Simulation summary

formula & space group & case & method & largest spin moment on one atom [μB] \\
\hline
KLaFeTaO6 & P4mm, tetragonal & constrained to the KLaAlTaO6 lattice & HSE06 & 3.986 \\